At the LAK on r2SCAN geometries level, a Ga atom (neighbours O at 1.80, 1.81 and 1.87 Å; H at 1.65 Å; nearest metal Zn at 2.64 Å; 1.65 Å from the defect) at an O vacancy holding one H (charge +1; as H on metal; the missing O was bonded to 2 Ga and 2 Zn; nearest metals Ga at 1.9 Å, Zn at 2.1 Å, Zn at 2.5 Å, Ga at 3.0 Å and Zn at 3.1 Å) in non-crystalline In–Ga–Zn oxide with [In]:[Ga]:[Zn] = 1:3:6 (remark: such values missed their lab check; a learned potential made the glass) shows a C_Q(⁷¹Ga) of 15.4 MHz and an EFG tensor asymmetry of 0.43.